Calculations on Cmcm Y3Ge4(001) on C2/c Nb2O5(100) with r2SCAN+rVV10 yield a shortest distance across of 2.15 Å and an interface dipole of -2.19 eV.
With r2SCAN+rVV10, we obtain for I4/mmm SrGa4(101) on Immm K2PtS2(011) a shortest distance across of 2.94 Å and an interface dipole of 0.48 eV.
Calculations on hexagonal Ta5N6(0001)/monoclinic La2Si2O7(001) with r2SCAN+rVV10 yield a shortest distance across of 2.05 Å.
Calculations on fluorite-type NiSi2(110)/cubic BN(110) with r2SCAN+rVV10 yield a shortest distance across of 2.00 Å and an interface dipole of 0.29 eV.
Calculations on AuCu3-type TmIn3(100)/monoclinic TaON(11-1) with r2SCAN+rVV10 yield a shortest distance across of 2.06 Å and an interface dipole of -0.91 eV.
Calculations on tetragonal Zr2Ni(211)/cubic Mg2Sn(110) with r2SCAN+rVV10 yield a shortest distance across of 2.54 Å and an interface dipole of 0.00 eV.
With r2SCAN+rVV10, we obtain for L10 NbIr(100)/monoclinic Al2O3(100) a shortest distance across of 2.27 Å and an interface dipole of 1.09 eV.
With r2SCAN+rVV10, we obtain for P21/c Co2Al9(001) on Ibam SiS2(010) a shortest distance across of 2.16 Å and an interface dipole of 0.63 eV.
With r2SCAN+rVV10, we obtain for hexagonal CdSe(11-20)/cubic In2O3(100) a shortest distance across of 2.12 Å.
Calculations on hexagonal WN(0001)/tetragonal SrCu2O2(100) with r2SCAN+rVV10 yield a shortest distance across of 1.83 Å and an interface dipole of 1.84 eV.
With r2SCAN+rVV10, we obtain for fcc Au(110)/hexagonal SrCuAs(10-10) a shortest distance across of 2.49 Å and an interface dipole of 1.39 eV.
With r2SCAN+rVV10, we obtain for orthorhombic PtGe2(110)/monoclinic BaBiO3(111) a shortest distance across of 1.77 Å and an interface dipole of 0.41 eV.